Simulation summary

tetragonal Ag2 Cu4 Ni1 (No. 107), (1 0 0) face, 6.9 Å film by PBEsol (remark: doubtful: the cells may differ in a second way, such as a distortion that only some of them made, so their differences needn't come from the stated change) => γ_surf 1.71 J/m2
tetragonal Ir2 La1 Sc1 Ti1 (No. 119) by PBEsol => elastic constant C33 185.4 GPa, elastic constant C44 8.89 GPa, Poisson's ratio (Hill) 0.438, speed of sound (longitudinal, polycrystalline) 3.892 km/s, isotropic aggregate VS 1.292 km/s, Debye temperature derived from elastic moduli 160.2 K
La3Pt2NiSn3, (10-10) film, about 13 Å thick (on the ordered crystal's own axes), with Lu for the outermost La by rVV10 => D(E) averaged from about 0.2 eV below to about 0.2 eV above EF 0.561 states/eV per atom
tetragonal Cd2 Se5 Zn3 (No. 119), (1 0 0) face, 4.1 Å film by PBEsol => E_vac − E_CBM 3.62 eV
Pb2MgN6Ge6O6 (R-3) by r2SCAN => hole effective mass mh* harmonically averaged over directions 3.405 mₑ
trigonal Al6 As5 Sb1 (No. 156), titanium on the aluminum site (TiAl) (site 6 of 6), 1 in 24 by r2SCAN+D3(BJ) => net spin magnetization integrated over the cell 1 μ_B, largest atomic spin magnetic moment 0.777 μ_B
monoclinic Cd1 Mg4 O6 Zn1 (No. 8) by r2SCAN => CdZn5O6–CdMg5O6 mixing energy (Cm endmembers as reference) -1.869 meV/atom
Ru2CuAl3 (P4/nmm), (100) surface, 8.5 Å film by HSE06 (remark: doubtful: it includes the strain energy of another functional's geometry) => γ_surf 2.00 J/m2